Compound  Theory  Remark  Result
tetragonal Ta5Si3(110) deposited on hexagonal In2Se3(10-10)  r2SCAN+rVV10  -  shortest interatomic distance across the interface 2.54 Å; interface dipole potential -1.02 eV
rhombohedral Bi4Se3(0001) deposited on cubic TmAu(111)  r2SCAN+rVV10  -  work of separation (WoS) 2.53 J m-2; shortest interatomic distance across the interface 2.71 Å; Φ(Bi4Se3) − Φ(TmAu) 2.36 eV
P-3m1 Ba3MgNb2O9(01-11) on Pm-3m BaSnO3(100)  r2SCAN+rVV10  -  work of separation (WoS) 2.96 J m-2; shortest interatomic distance across the interface 2.01 Å; interface dipole potential -2.13 eV
P6/mmm SrAg5(10-10) on P63/mmc MoS2(0001), fit 2  r2SCAN+rVV10  -  shortest interatomic distance across the interface 2.83 Å; interface dipole potential -1.67 eV
P2/c MgWO4(110) on Pca21 HfO2(110)  r2SCAN+rVV10 with HSE06 band edges  -  ΔEv (MgWO4 relative to HfO2) -0.512 eV; ΔEc (MgWO4 relative to HfO2) -1.74 eV
Pm-3m ZrIr3(100) on Fm-3m ZrN(100)  r2SCAN+rVV10  -  work of separation (WoS) 3.87 J m-2; shortest interatomic distance across the interface 2.20 Å; Φ(ZrIr3) − Φ(ZrN) 3.00 eV
trigonal SrMg2N2(0001) contacted by cubic LaSe(100)  r2SCAN+rVV10 with HSE06 band edges  this method failed a lab check: a barrier's change between two metals on one substrate  ΦBn 0.412 eV; ΦBp 2.53 eV
LaOI/MoSTe van der Waals heterostructure  r2SCAN+rVV10 with HSE06 band edges  -  ΔEc (LaOI relative to MoSTe) 0.763 eV